First-principles data

| formula | system | theory | remark | effective correlation energy U [eV] |
|---|---|---|---|---|
| interstitial O in amorphous In-Ga oxide (In:Ga = 1:1) | at a site where it rests at charge 0 as a peroxide ion, with O bonded to Ga at 2.00 Å, In at 2.16 Å, and O bonded to In at 2.22 Å, In at 2.34 Å, In at 2.53 Å | HSE | a learned potential made the glass; not checked against measurements, and a related check on crystals missed; a single hole may be bound too weakly; one site in one model | -0.86 |
| nitrogen substituting for oxygen in amorphous indium gallium zinc oxide (In:Ga:Zn = 5:1:3) | at an O site originally bonded to Zn at 1.99 Å, In at 2.05 Å, In at 2.09 Å | HISS | a learned potential made the glass; not checked against measurements, and a related check on crystals missed; a single hole may be bound too weakly; one site in one model | 1.76 |
| nitrogen substituting for oxygen in amorphous indium gallium zinc oxide (In:Ga:Zn = 1:1:2) | at an O site originally bonded to Ga at 1.86 Å, Ga at 1.88 Å, Zn at 1.99 Å | HSE06 (relaxed in HSE06) | a learned potential made the glass; not checked against measurements, and a related check on crystals missed; one site in one model; includes a lasting rearrangement of the glass | 0.80 |
| nitrogen substituting for oxygen in amorphous indium gallium zinc oxide (In:Ga:Zn = 3:1:1) | at an O site originally bonded to Zn at 1.91 Å, Zn at 1.94 Å, In at 2.10 Å | DD-PBE0 | a learned potential made the glass; not checked against measurements, and a related check on crystals missed; a single hole may be bound too weakly; one site in one model; may include the glass's own relaxation; includes a lasting rearrangement of the glass | 1.04 |